We ran DFT-PBEsol on ordered Ge0.5Si2.5N4 (I-4) (uniaxial strain ∥ [110]: -3%, transverse dimensions constant) and found that its E(ε) − E(0) is 13.61 meV atom⁻¹ and its σ (uniaxial, tension positive) is -14.76 GPa.